First-principles data

Fm-3m HfN(100) on P2/c InNbO4(010) by r2SCAN+rVV10 => shortest distance across 2.08 Å, interface dipole -1.51 eV